Calculated properties

GeP2 (Pa-3) by TASK → density of states within about 0.4 eV of the Fermi level 0.198 states/eV per atom
ZrPtSe₂Te₂ (P3̄m1) by HISS → density of states within about 0.4 eV of the Fermi level 0.171 states/eV per atom
D022 NbAl3 (I4/mmm), V substituting for Al (site 2 of 2), 1 in 27 by DFT-r2SCAN → lattice constant a 3.840 Å, lattice constant c 8.583 Å, mean distance from the doped site to its 12 nearest neighbours 2.800 Å, change in volume per atom 0.387 %
HfTi₃VN₅ (Cm), neutral vanadium on the titanium site (site 3 of 3), 30-atom simulation cell by HSEsol → density of states within about 0.4 eV of the Fermi level 0.263 states/eV per atom
Pt2AgCu4 (R3m) by DFT-r2SCAN → lattice constant a 2.706 Å, lattice constant c 44.96 Å, density 13.15 g/cm³, mean distance to the nearest neighbour 2.566 Å, shortest distance between two atoms 2.488 Å
HgAlBSnO₆ (R3) by RPA@r²SCAN (remark: doubtful: the cell and its end members may not have kept one structure) → energy of mixing from HgB2SnO6 and HgAl2SnO6 in the R-3 structure 156.3 meV/atom
BaMoF6 (R-3) by DFT-r2SCAN → spin polarisation near the Fermi level 100 %, largest spin moment on one atom 1.295 μB
MgCu₂SiSSe₃ (Cm), (010) facet, 4.0 Å slab by DFT-HSE06 → electron affinity 2.9 eV